Calculated properties

trigonal Zn4MgCdSe6 in P3m1 by HSE03 (remark: doubtful: it includes the strain energy of another functional's geometry) → energy of mixing from CdZn5Se6 and CdMg5Se6 in the P3m1 structure 4.117 meV/atom